Calculated properties

| compound | symmetry | functional | remark | magnetic moment [μB per atom] |
|---|---|---|---|---|
| FeHfSi<sub>2</sub> | #71 | r2SCAN meta-GGA | the magnetic order is undecided | 0.14 |
| HIrMn<sub>3</sub> | #194 | r2SCAN meta-GGA | - | 0.00 |
| Fe2CoIr | P4/mmm | r²SCAN+rVV10 | - | 1.26 |
| AsBeFSr | #129 | r2SCAN meta-GGA | - | 0.00 |
| Ba<sub>2</sub>NiO<sub>5</sub>Tl | #74 | r²SCAN+U | - | 0.00 |
| As<sub>4</sub>CaNa<sub>2</sub>Zn<sub>3</sub> | #11 | r²SCAN+rVV10 | - | 0.00 |
| GaMoO3 | P-1 | r2SCAN meta-GGA | - | 0.00 |
| BaFe<sub>4</sub>LuO<sub>7</sub> | #1 | r²SCAN+U | the magnetic order is undecided | 0.08 |
| BSc<sub>2</sub>Si<sub>2</sub> | #71 | r2SCAN meta-GGA | - | 0.00 |
| CoFeKS<sub>2</sub> | #119 | r2SCAN meta-GGA | - | 1.20 |
| O<sub>2</sub>SSb<sub>2</sub> | #9 | r²SCAN+rVV10 | - | 0.00 |
| Se<sub>4</sub>Tl<sub>2</sub>Zn<sub>3</sub> | #72 | r²SCAN+rVV10 | - | 0.00 |
| AlGeNaO<sub>4</sub> | #36 | r2SCAN meta-GGA | - | 0.00 |
| Ca2PH | Fd-3m | DFT (PBE) | - | 0.00 |
| Cl<sub>4</sub>CsGa | #125 | DFT (PBE) | - | 0.00 |
| Al<sub>9</sub>Ce<sub>2</sub>Cr<sub>2</sub>Mn<sub>6</sub> | #166 | r2SCAN meta-GGA | - | 0.95 |